First-principles data

- La4MgAl2 (R-3m): r2SCAN meta-GGA Al quadrupolar coupling constant CQ (absolute value) 0.955 MHz, max. NQR freq. (Al) 0.286 MHz
- PbRhIO6 (P312, no. 149): HSE06 hybrid DFT calculated band-gap energy 2.5 eV
- Hf2FeB2 (P4/mbm, no. 127): r2SCAN meta-GGA resistivity × MFP, worst axis 39.9 ×10⁻¹⁶ Ω m²
- CaCu5Ga7 (Imm2, no. 44): r2SCAN meta-GGA Re(ε) at 633 nm -15, dielectric loss factor ε″ at 633 nm wavelength 33